Computed values

At the r2SCAN on HSE06 geometries level, the complex formed by O-site C and Hf-site Si in o-HfO2 (space group Pca2_1, orthorhombic) (charge -1, spin 1/2, on the O site with 4 Hf at a mean 2.18 Å, about C1 symmetry, nucleus: O with 4 Hf at 2.11 to 2.29 Å, 2.75 Å from the atom with the most spin) (remark: this charge is never the stable one; the electron may be partly the host's own; in a test radical the isotropic part was over 25% off the all-electron value) shows a ¹⁷O isotropic hyperfine coupling constant of -15.0 MHz and a uniaxial hyperfine constant b of the oxygen-17 nucleus (A∥ = a + 2b) of -4.88 MHz.